cubic YCo2Sn (space group Fm-3m) by MACE-MPA-0 (machine-learned potential) (remark: without LO-TO splitting) → highest Γ-point phonon frequency 193 cm-1
trigonal Ba2Ni2Pt (space group P-3m1) by rMS-RPBEl → electronic density of states near the Fermi level (within about 0.4 eV) 0.816 states/eV per atom, ΔE_mix vs. P-3m1 Ba2Ni3 and P-3m1 Ba2Pt3 -81.16 meV per atom
hexagonal Ca3Al4Zn2 (space group P-62m) by PBEsol (remark: without LO-TO splitting) → highest Γ-point phonon frequency 308 cm-1
Cu3O (space group P-31m), at 6 GPa by HSE06 (remark: without LO-TO splitting) → highest Γ-point phonon frequency 471 cm-1